First-principles data

At the r2SCAN level, In5AlN2Sb4 (#6) shows a formation enthalpy of 0.01 eV/atom.

At the PBEsol level, the CuIn4 (110) surface (#68) (8.2-Å-thick slab) shows a calculated energy gap of 0.00 eV.